{"compound": "ordered Hf0.75Zr0.25Se1.5Te0.5", "space_group": "Cm, no. 8", "method": "vdW-DF-cx", "remark": "doubtful: it includes the strain energy of another functional's geometry", "ΔEf [eV per atom]": -1.27}
{"compound": "ordered MoS0.25Se0.25Te1.5", "space_group": "Cm, no. 8", "method": "HSE06", "calculated largest spacing between adjacent energy levels near the Fermi level [eV]": 0.746, "calculated energy separation between the highest filled and lowest empty states [eV]": 0.746}
{"compound": "Hf3Si2", "space_group": "P4/mbm", "method": "r2SCAN", "volume [Å³/atom]": 17.9}
{"compound": "ZnGeO3 ilmenite", "system": "substitutional cobalt on the germanium site (Co_Ge), substituted fraction x = 1/8", "method": "GAM", "substitution energy [eV]": 3.92}
{"compound": "mercury platinum chloride HgPtCl6", "space_group": "C2/m, no. 12", "method": "r2SCAN", "reciprocal of the direction-averaged inverse hole effective mass [m_e]": 1.810}
{"compound": "tantalum bismuth sulfide Ta4BiS7", "space_group": "R-3m, no. 166", "system": "long dopant–dopant distance", "method": "HSE12s", "average DOS within approximately ±0.4 eV of the Fermi level [states/eV per atom]": 0.432}
{"compound": "magnesium vanadium chloride MgV2Cl6", "space_group": "C2/m, no. 12", "system": "2D sheet, thickness of 2 layers", "method": "HSE06+D3(BJ)", "remark": "not the ground state", "VBM depth below vacuum [eV]": 6.42}
{"compound": "Hg2Zn5Te7", "space_group": "I-4m2", "method": "DSH", "calculated largest spacing between adjacent energy levels near the Fermi level [eV]": 1.452, "calculated energy separation between the highest filled and lowest empty states [eV]": 1.452}
{"compound": "Au-Ag compound AuAg5", "space_group": "P-62m, no. 189", "system": "(10-10) slab, d_slab = 8.6 Å", "method": "r2SCAN", "surface energy per unit area [J m-2]": 1.05}
{"compound": "La2Ni2GeSi", "space_group": "P-6m2", "system": "Pt substituting for Ni (next to 3 Ge), 1 in 8", "method": "PBEsol", "average DOS within approximately ±0.4 eV of the Fermi level [states/eV per atom]": 0.897}
{"compound": "ordered PbSnSe0.5Te0.25S1.25", "space_group": "Immm, no. 71", "method": "PBEsol", "bulk modulus K [GPa]": 57}
{"compound": "HfTiN", "space_group": "C2/m", "method": "PBEsol+DMFT", "largest long-lived d-shell local moment in the paramagnetic state [Bohr magnetons]": 0.111, "max. instantaneous d moment [Bohr magnetons]": 1.510, "quasiparticle mass renormalisation": 1.099}
{"compound": "ordered AlP0.75As0.25", "space_group": "Pmm2, no. 25", "method": "DD-r2SCANH", "calculated largest spacing between adjacent energy levels near the Fermi level [eV]": 2.303, "calculated energy separation between the highest filled and lowest empty states [eV]": 2.303}
{"compound": "beta-B4CaO7", "system": "Zn on the B site (site 2 of 2), 1 out of 16", "method": "r2SCAN", "net spin magnetic moment per cell [Bohr magnetons]": 1, "max. atomic spin moment ms [Bohr magnetons]": 0.245}
{"compound": "Ag-Sn compound Ag3Sn", "space_group": "Imm2, no. 44", "method": "r2SCAN", "unit-cell edge length a [Å]": 3.186, "cell parameter along the b axis [Å]": 9.404, "lattice parameter c [Å]": 5.075, "crystal density [g/cm^3]": 9.660, "avg. NN distance rNN [Å]": 2.909, "minimum nearest-neighbour distance [Å]": 2.904, "measured": "Ag3Sn (Cu3Ti type (oP8), Pmmn): density 9.93 g/cm³"}
{"compound": "magnesium silver titanium selenide MgAg2TiSe4", "space_group": "I-4, no. 82", "system": "(100) slab, d_slab = 14.8 Å", "method": "PBEsol", "avg. NN distance rNN [Å]": 2.453, "film thickness t from the outermost nuclear positions [Å]": 14.64, "minimum nearest-neighbour distance [Å]": 2.301}
{"compound": "Nb-V compound Nb3V", "space_group": "Fm-3m, no. 225", "system": "(110) slab, d_slab = 6.8 Å", "method": "optB88-vdW", "remark": "doubtful: it includes the strain energy of another functional's geometry", "surface energy per unit area [J m-2]": 2.35}
{"compound": "ordered Hf1.5Zr1.5AlC", "space_group": "Cm, no. 8", "method": "r2SCAN", "volume [Å³/atom]": 17.7}
{"compound": "lithium arsenide Li3As", "space_group": "P63/mmc, no. 194", "system": "(0001) slab, d_slab = 15.6 Å", "method": "PBEsol+D3(BJ)", "EA [eV]": 1.85}
{"compound": "Sc-Ti-Ni-Pd compound Sc2Ti2Ni7Pd5", "space_group": "I-42m, no. 121", "method": "LDA", "average DOS within approximately ±0.4 eV of the Fermi level [states/eV per atom]": 0.778}
{"compound": "Sc4SbTe4", "space_group": "C2/m, no. 12", "method": "PET-OMat-S (machine-learned potential)", "ΔEf [eV per atom]": -1.17}
{"compound": "praseodymium ruthenium phosphide PrRu2P2", "space_group": "I4/mmm, no. 139", "system": "(100) slab, d_slab = 8.1 Å", "method": "PBEsol", "surface energy per unit area [J m-2]": 1.91}
{"compound": "ordered Hf0.2Ti0.8C(110) surface", "space_group": "I4/mmm, no. 139", "system": "d_slab = 6.6 Å", "method": "r2SCAN", "surface energy per unit area [J m-2]": 1.76}
{"compound": "ordered Hf0.4Zr0.6C", "space_group": "C2/m, no. 12", "method": "PBEsol", "bulk modulus K [GPa]": 242}
{"compound": "YTl2BiS4", "space_group": "P2/m", "system": "Sn substituting for Bi, 1 in 4", "method": "HSE06", "calculated energy separation between the highest filled and lowest empty states [eV]": 0.000}
{"compound": "ordered SrMg0.25Zn0.75", "space_group": "I4/mmm, no. 139", "method": "r2SCAN", "unit-cell edge length a [Å]": 7.917, "lattice parameter c [Å]": 15.79, "crystal density [g/cm^3]": 3.832, "avg. NN distance rNN [Å]": 3.390, "mean bond length at the Sr site for 14-fold coordination [Å]": 3.654}
{"compound": "Ta5NbMo6", "space_group": "Immm", "system": "neutral Nb-on-Ta antisite (site 1 of 3), 24-atom cell", "method": "PBEsol", "average DOS within approximately ±0.4 eV of the Fermi level [states/eV per atom]": 0.716}
{"compound": "U-Rh-Sn compound URhSn", "space_group": "P-62m, no. 189", "method": "LDA", "remark": "doubtful: it includes the strain energy of another functional's geometry", "ΔEf [eV per atom]": -0.31}
{"compound": "Mg4Si4SeO11", "space_group": "P1, no. 1", "system": "middle pair", "method": "MS-B86bl", "remark": "doubtful: it includes the strain energy of another functional's geometry", "pair binding energy (negative = bound) [eV]": -3.963}
{"compound": "Ru-Rh-Ni-Al compound RuRhNiAl3", "space_group": "P4mm, no. 99", "system": "substitutional germanium on the aluminum site (Ge_Al) (next to 6 Al, 4 Ni and 4 Ru), substituted fraction x = 1/12", "method": "r2SCAN", "average DOS within approximately ±0.4 eV of the Fermi level [states/eV per atom]": 0.283}
{"compound": "thiospinel NiRh2S4", "method": "optB88-vdW", "ΔEf [eV per atom]": -0.69}
{"compound": "Bi3SbGe2O10", "space_group": "P1", "method": "HSE06", "calculated E_gap [eV]": 3.56}